GaAlAsSb in P3m1, #156, Cd<sub>Al</sub> center, 1 out of 9 by PBE -> lattice constant a 4.228 Å, lattice constant c 7.030 Å, mean distance from the doped site to its 4 nearest neighbours 2.723 Å, change in volume per atom 0.640 %
LaMnAs(100) in P4/nmm, #129, 6.0 Å thick film by PBE (remark: doubtful) -> work function 2.61 eV
gray As in R-3m, (11-20) surface, 9.5 Å film by PET-OMAD-S (machine-learned potential) -> surface energy 0.68 J/m2
RuVO4 in P21/c by PBEsol -> shortest distance between two atoms 1.913 Å
MnNiCo<sub>2</sub>Pd<sub>12</sub> in I4/mmm, #139 by LDA (VWN) (remark: doubtful: it includes the strain energy of another functional's geometry) -> energy of mixing from MnCoPd6 and NiCoPd6 in the P4/mmm structure -1.428 meV/atom
LaBi<sub>2</sub>O<sub>4</sub>Cl in P4/mmm, #123, neutral Cl<sub>i</sub> center, supercell size: 32 atoms, reference: pure elements by r²SCAN -> formation energy 2.70 eV
cubic double perovskite Ba<sub>2</sub>CaOsO<sub>6</sub>(110), 9.0 Å thick film by PET-OMat-S (machine-learned potential) -> surface energy 0.91 J/m2
Al<sub>3</sub>V<sub>3</sub>C<sub>4</sub>O<sub>4</sub> in Pm, #6, neutral Va<sub>V</sub> center (next to 2 C and 3 O), 28-atom simulation cell by PBE -> mean outward shift of the defect site's first shell of neighbours 0.111 Å, largest shift of a host atom 0.218 Å